Be on BeTe(110) was studied in DFT-r2SCAN, where its interface energy equals 2.00 J/m². Within DFT-r2SCAN, CdTe(110) with an Al overlayer is found to have an interface energy of 0.811 J/m². WSi2 on InAs(001) was studied in DFT-r2SCAN, where its interface energy equals 2.16 J/m². Si(110) with a WSi2 overlayer was studied in DFT-r2SCAN, where its interface energy equals 1.68 J/m². AlAs(110) with a Cu overlayer was studied in DFT-r2SCAN, where its interface energy equals 1.19 J/m². WC on ZnS(001) was studied in DFT-r2SCAN, where its interface energy equals 2.47 J/m². Within DFT-r2SCAN, AlP(001) with an Os overlayer is found to have an interface energy of 1.87 J/m². Ge(100) with a HfN overlayer was studied in DFT-r2SCAN, where its interface energy equals 1.46 J/m². InP(110) with a Mg overlayer was studied in DFT-r2SCAN, where its interface energy equals -0.480 J/m². Within DFT-r2SCAN, ZnS(110) with a Cr overlayer is found to have an interface energy of 1.71 J/m². CdSe(000-1) with a Nb overlayer was studied in DFT-r2SCAN, where its interface energy equals 0.0644 J/m². BAs(001) with a Pd2Si overlayer was studied in DFT-r2SCAN, where its interface energy equals 0.823 J/m². In2AsP(001) with a Re overlayer was studied in DFT-r2SCAN, where its interface energy equals 1.28 J/m². ZnS(001) with a Rh2Si overlayer was studied in DFT-r2SCAN, where its interface energy equals 1.43 J/m². Within DFT-r2SCAN, ZnS(001) with a Cd overlayer is found to have an interface energy of 0.196 J/m². NiAs on BeTe(110) was studied in DFT-r2SCAN, where its interface energy equals 1.09 J/m². BeTe(001) with a Sc overlayer was studied in DFT-r2SCAN, where its interface energy equals -1.73 J/m². Within DFT-r2SCAN, BAs(110) with an In overlayer is found to have an interface energy of 0.838 J/m². Within DFT-r2SCAN, InAs(100) with a NiSi overlayer is found to have an interface energy of 1.30 J/m². Within DFT-r2SCAN, TiN on AlGaSb2(110) is found to have an interface energy of 1.61 J/m². Within DFT-r2SCAN, BP(110) with a La overlayer is found to have an interface energy of -2.22 J/m². In2AsP(110) with a Pt overlayer was studied in DFT-r2SCAN, where its interface energy equals -0.839 J/m². Ti2AlN on ZnTe(001) was studied in DFT-r2SCAN, where its interface energy equals -0.374 J/m². Within DFT-r2SCAN, InGaAs2(001) with a Ta overlayer is found to have an interface energy of 0.168 J/m².